Simulation summary

When BaGe₅ (P6/mmm) is calculated with DFT-HSE06 (remark: doubtful), the N(E) within ~0.2 eV of EF is 0.286 states/eV per atom.

When TiPbGeO₅ (C2/c) (at p = 4 GPa) is calculated with DFT-HSE06, the strong-absorption edge at α = 10 × 10⁴ cm⁻¹ is 3.790 eV, the reflectance R at λ = 589 nm is 15.48 %, the n at 589 nm is 2.297, the k (589 nm) is 0.000, the n at 193 nm is 2.277 and the k (193 nm) is 0.938.

We ran DFT-r2SCAN on Ni₂Ru₃Mo (Amm2) (under uniaxial strain of -2% in the [100] direction) and found that its a is 4.158 Å, its b-axis length is 2.697 Å, its c-axis lattice parameter is 13.74 Å, its mass density is 11.14 g/cm^3, its mean nearest-neighbour distance is 2.577 Å and its minimum first-shell distance around Mo is 2.562 Å.

We ran DFT-PBEsol on CuFeSr₂P₂ (P6̄m2) (remark: not the ground state) and found that its c13 is 43.49 GPa, its c33 is 108.1 GPa, its c44 is 36.86 GPa, its largest on-site spin moment is 1.911 μB, its Poisson's ratio (Voigt–Reuss–Hill average) is 0.263 and its speed of sound (longitudinal, polycrystalline) is 5.005 km s⁻¹.

We ran DFT-PBEsol on Ru6CoNi3 (P4mm) (-3.6% biaxial strain in the (001) plane, other dimensions held) and found that its mean nearest-neighbour distance is 2.500 Å, its minimum first-shell distance around Ni is 2.504 Å and its largest Ni–ligand distance in the first coordination shell is 2.526 Å.

We ran r2SCAN+rVV10 on PdNiBaP₄ (I4̄m2) (under uniaxial strain of -1% in the [100] direction) and found that its N(E) within ~0.2 eV of EF is 0.335 states/eV per atom, its E_strained − E_unstrained is -0.272 meV atom⁻¹ and its σ_uniaxial (tensile > 0) is 0.133 GPa.

We ran DFT-r2SCAN on LaCuSb2O7Cl (P4/mmm) (at 3 GPa) and found that its net spin moment is 0.09 μB per atom.

When Pd₆RuCr (P4/mmm) is calculated with DFT-PBEsol (remark: doubtful), the net spin moment is 0.66 μB per atom.

We ran DFT-HSE06 on IrSb (P63/mmc) and found that its N(E) within ~0.2 eV of EF is 0.362 states/eV per atom and its average vF is 10.13 10⁵ m/s.

We ran DFT-PBEsol on GaZn₃Ni₄Mn₄Nb₄ (P4̄3m) and found that its lowest zone-center optical phonon frequency (negative if imaginary) is 101.2 cm-1.

When HfRb₄S₄ (I4̄2m) (at p = 4 GPa) is calculated with DFT-HSE06, the volume change is -27.40 %.

We ran DFT-PBEsol on V4GaPb (P4/mmm) (on the lattice of V4GaGe) and found that its N(E) within ~0.2 eV of EF is 0.680 states/eV per atom.